DFT results

| Compound | Case | Theory | Remark | Result |
|---|---|---|---|---|
| cleavage of the Ge–Si bond by aqueous OH⁻ in the Ge(SiH3)(OH)F-SiH3 cluster model of SiGe | 3 further explicit waters, etchant at 1 mol/L, associative path | ωB97M-V/SMD//B3LYP-D4 | this method missed its lab check | G_rel of the reactant complex (RC) at 25 °C, with the infinitely separated reactants set to zero -0.5 kJ/mol; Gibbs energy of activation for TS1 measured from the separated reactants (Ge-O formation and H transfer, 25 °C) 14.6 kJ/mol; G(first intermediate, adduct) − G(separated reactants) at 25 °C -16.9 kJ/mol; ΔG of TS2 vs. separated reactants (Ge–Si cleavage, 25 °C) 69.0 kJ/mol; Gibbs energy of the 2nd intermediate with respect to the infinitely separated reactants at 25 °C (bond ruptured, new group attached to the centre) 64.0 kJ/mol; ΔG(separated reactants → H-transfer TS3) at 25 °C 71.8 kJ/mol |
| the aqueous cleavage of the Ti-O bond of Ti(OH)2F-OTi(OH)3 (a cluster model of TiO2) by OH⁻ | 3 further explicit waters, etchant at 1 mol/L, hydrolysis | PBE0-D3(BJ)/SMD//B3LYP-D4 | this method missed its lab check; includes the metal's uptake of water; the metal may hold too few waters; forms with a further bridge, which can be much lower, were left out | G_rel of the reactant complex (RC) at 25 °C, with the infinitely separated reactants set to zero -33.4 kJ/mol; ΔG_TS relative to the free reactants for Ti–O bond scission at 25 °C -7.1 kJ/mol |
| aqueous Si-N bond scission in Si(SiH3)2(NH2)-NHSiH3, a silicon-rich nitride cluster, by H3PO4 | 3 further explicit waters, etchant at 1 mol/L, associative path | ωB97M-V/SMD//B3LYP-D4 | this method missed its lab check | G_rel of the reactant complex (RC) at 25 °C, with the infinitely separated reactants set to zero 1.5 kJ/mol; G(first intermediate, adduct) − G(separated reactants) at 25 °C -17.0 kJ/mol; Gibbs energy ΔG of transition state 2 (transfer of hydrogen) relative to the infinitely separated reactants at 25 °C 0.2 kJ/mol; Gibbs free energy change from the separated reactants to the second intermediate, an adduct, at 25 °C -26.2 kJ/mol; relative free energy of the product complex (PC) at 25 °C, with the sum of the isolated reactants set to zero -17.4 kJ/mol |
| the aqueous oxidation of the Si-H bond of Si(CH3)3-H (a cluster model of hydrogen-rich SiC or SiCO) by HO2⁻ | 3 further explicit waters, etchant at 1 mol/L, multistep oxidation | PBE0-D3(BJ)/SMD//B3LYP-D4 | this method missed its lab check | G_rel of the reactant complex (RC) at 25 °C, with the infinitely separated reactants set to zero 18.3 kJ/mol; Gibbs energy of activation for TS1 measured from the separated reactants (Si-O formation and H transfer, 25 °C) 104.8 kJ/mol; G(first intermediate, adduct) − G(separated reactants) at 25 °C 93.6 kJ/mol; ΔG of TS2 vs. separated reactants (Si–H cleavage, 25 °C) 98.3 kJ/mol; Gibbs energy of the 2nd intermediate with respect to the infinitely separated reactants at 25 °C (bond ruptured, new group attached to the centre) 33.6 kJ/mol; Gibbs energy of the third transition state relative to the separated reactants (H-O forming and O-O breaking, 25 °C) 103.4 kJ/mol |
| aqueous cleavage of the Ti-N bond of Ti(OH)3-NHTi(OH)3 (a cluster model of the oxidised surface of a nitride of Ti) by two HF | 3 further explicit waters, etchant at 1 mol/L, its parts already together, a path on which the metal first binds the new group | ωB97M-V/SMD//B3LYP-D4 | this method missed its lab check; includes the metal's uptake of water; the metal may hold too few waters; forms with a further bridge, which can be much lower, were left out | G_rel of the reactant complex (RC) at 25 °C, with the infinitely separated reactants set to zero -58.5 kJ/mol; Gibbs free energy of TS2 (Ti–F bond formation) relative to the separated reactants at 25 °C -66.8 kJ/mol; G_rel of intermediate 2 after coordination of a new non-water ligand to the metal and before bond cleavage (25 °C, reference: separated reactants) -114.1 kJ/mol; ΔG(separated reactants → Ti-N cleavage TS3) at 25 °C -80.5 kJ/mol |
| aqueous-phase Si–O bond scission by H3PO4 + H3O⁺ in the SiO2 model cluster Si(OH)F2-OSiH3 | 3 further explicit waters, etchant at 1 mol/L, its parts already together, associative path | ωB97M-V/SMD//B3LYP-D4 | this method missed its lab check | G_rel of the reactant complex (RC) at 25 °C, with the infinitely separated reactants set to zero 28.7 kJ/mol; ΔG of TS1 for Si-O bond formation at 25 °C with respect to the separate reactants 42.2 kJ/mol; G(first intermediate, adduct) − G(separated reactants) at 25 °C 34.5 kJ/mol; Gibbs energy ΔG of transition state 2 (transfer of hydrogen) relative to the infinitely separated reactants at 25 °C 61.6 kJ/mol; Gibbs free energy change from the separated reactants to the second intermediate, an adduct, at 25 °C 60.6 kJ/mol; ΔG(separated reactants → Si-O cleavage TS3) at 25 °C 64.0 kJ/mol |
| the aqueous oxidation of the Ge-Ge bond of Ge(OH)F2-GeH3 (a cluster model of germanium) by HO2⁻ | 3 further explicit waters, etchant at 1 mol/L, multistep oxidation | r²SCAN-D4/SMD//B3LYP-D4 | this method missed its lab check | G_rel of the reactant complex (RC) at 25 °C, with the infinitely separated reactants set to zero -13.3 kJ/mol; Gibbs free energy change from the isolated reactants to the first transition state, where the germanium–oxygen bond forms and the germanium–germanium bond breaks, at 25 °C 25.7 kJ/mol; ΔG of INT relative to isolated reactants at 25 °C (bond broken, vacated site empty) -28.2 kJ/mol; Gibbs energy of the second transition state relative to the separated reactants (Ge-O forms and O-O breaks, 25 °C) -0.7 kJ/mol; relative free energy of the product complex (PC) at 25 °C, with the sum of the isolated reactants set to zero -420.3 kJ/mol |
| Ge-Ge bond oxidation by HO2⁻ in water (Ge cluster model GeH2(GeH3)-GeH3) | no further explicit waters, etchant at 1 mol/L, one-step oxidation | LC-ωPBE-D3(BJ)/SMD//B3LYP-D4 | this method missed its lab check; with so few waters the separated reactants lie too high, so the etchant seems too reactive | G_rel of the reactant complex (RC) at 25 °C, with the infinitely separated reactants set to zero 25.1 kJ/mol; Gibbs energy barrier ΔG‡ from separated reactants, Ge-Ge and O-O rupture with 2 Ge-O bonds formed, 25 °C 114.8 kJ/mol; relative free energy of the product complex (PC) at 25 °C, with the sum of the isolated reactants set to zero -322.3 kJ/mol |